With optB88-vdW//rev-vdW-DF2, we obtain for Si₂H₆* dissociating to SiH₃SiH₂* + H* on Rh(111) at 2.5 Me-amd/nm² (1.57 nm² cell, Me-amd: N,N'-dimethylacetamidinate) (remark: not checked against measurements; it may split as it lands; an adsorbate has partly split) a ΔEr (each adsorbed species calculated separately) of -3.75 eV.
With RPBE//rev-vdW-DF2, we obtain for the elementary step AlCl₃* → AlCl₂* + Cl* on AlCl-covered Ir(111) with 4.8 preadsorbed AlCl per nm² (1.03 nm² cell) (remark: this method puts whole depositions too far uphill; an adsorbed state may be short-lived) a ΔEr (each adsorbed species calculated separately) of 0.09 eV.
Calculations on the elementary step AlH₂F* + * → AlH₂* + F* on NiAl(100) with Al termination with r2SCAN+rVV10//rev-vdW-DF2 (remark: this method puts whole depositions too far uphill) yield a ΔEr (each adsorbed species calculated separately) of -0.10 eV.
Calculations on HCOOH(ads) → CHOH(ads) + O(ads) on MeCp-covered Ru(0001) (1.9 MeCp/nm²) (1.59 nm² cell) with r2SCAN+rVV10//rev-vdW-DF2 (remark: not checked against measurements; an adsorbed state may be short-lived) yield a ΔEr (each adsorbed species calculated separately) of -0.68 eV.
Calculations on the reaction Ru(C6H6)(chd)* → Ru(chd)* + C6H6* on Al/Ru-terminated RuAl(110) (chd: 1,3-cyclohexadiene) with rev-vdW-DF2 (remark: this method puts whole depositions too far uphill) yield a ΔEr (each adsorbed species calculated separately) of -2.16 eV.
With rev-vdW-DF2, we obtain for dissociation of adsorbed Pt(cyclo[C(CH₂)CHCHCHCH])(CH₃)₃ into Pt(CH₃)₃* and cyclo[C(CH₂)CHCHCHCH]* on Pt(111) (remark: this method puts whole depositions too far uphill; an adsorbate's ring lies on the surface, and has nearly left its metal) a ΔEr (each adsorbed species calculated separately) of -1.23 eV.
With RPBE//rev-vdW-DF2, we obtain for the reaction Al(CH3CH(CH2)CH3)2* → Al(CH3CH(CH2)CH3)* + CH3CH(CH2)CH3* on Al/Cu-terminated θ-CuAl2(101) (remark: this method puts whole depositions too far uphill) a ΔEr (each adsorbed species calculated separately) of -0.27 eV.
With rev-vdW-DF2 on r2SCAN+rVV10 geometries, we obtain for the reaction Si-O + H2 → Si-H + H-O of one molecule with one Si-O bond in densified amorphous SiO2 (at one 1.65 Å bond picked for a low transition state, with the attacked Si bonded to 4 O, and the leaving O to 2 Si at an angle of 124° to the bond) (remark: the same calculation in r2SCAN+rVV10 missed its lab check on reaction energies; the glass is a bond-switching model) a reaction energy relative to the gas-phase molecule and the pristine glass (negative = exothermic) of 0.30 eV.